DFT results

## ScPdP (space group P31m), Ag substituting for Pd, 1 in 9
HSE06 results
remark: doubtful: it includes the strain energy of another functional's geometry
substitution energy E_sub: 1.9 eV

## L12 Ni3Fe (space group Pm-3m), Ge substituting for Fe, 1 in 8
PBEsol results
substitution energy E_sub: -0.8 eV

## Ca2Ta2O7 (space group C2/m), Nb incorporated on the Ta sublattice, 1 in 6
HSE06 results
remark: doubtful
substitution energy E_sub: 0.5 eV

## Ta4V3Rh (space group P4/mmm), W incorporated on the Ta sublattice, 1 in 16
r²SCAN results
substitution energy E_sub: 0.1 eV